YSc3Pt4Bi4 (P-43m, no. 215) / DFT (LDA) / excess enthalpy over a mechanical mixture of F-43m YPtBi and F-43m ScPtBi 7.760 meV per atom